{"compound": "beta-MnO2", "space_group": "P42/mnm", "system": "+0.75% biaxial strain in the (001) plane", "method": "PBEsol+DMFT", "largest long-lived d-shell local moment in the paramagnetic state [Bohr magnetons]": 2.895, "highest instantaneous on-site magnetic moment of the d electrons [Bohr magnetons]": 3.102}
{"compound": "orthorhombic Mn-Ni-Au compound Mn2NiAu3", "space_group": "Cmmm, orthorhombic", "system": "lattice fixed to that of Mn2PdAu3", "method": "PBEsol+DMFT", "largest long-lived d-shell local moment in the paramagnetic state [Bohr magnetons]": 3.875, "highest instantaneous on-site magnetic moment of the d electrons [Bohr magnetons]": 3.960}
{"compound": "rhombohedral molybdenum tungsten silicide Mo3W3Si2", "space_group": "R32, rhombohedral", "system": "biaxial ε_∥ = -1%, (0001) plane", "method": "PBEsol+DMFT", "largest long-lived d-shell local moment in the paramagnetic state [Bohr magnetons]": 0.073, "highest instantaneous on-site magnetic moment of the d electrons [Bohr magnetons]": 1.717, "quasiparticle mass enhancement": 1.046}
{"compound": "trigonal cesium manganese nickel chloride CsMnNiCl6", "space_group": "P312, trigonal", "method": "PBEsol+DMFT", "largest long-lived d-shell local moment in the paramagnetic state [Bohr magnetons]": 4.019, "highest instantaneous on-site magnetic moment of the d electrons [Bohr magnetons]": 4.101}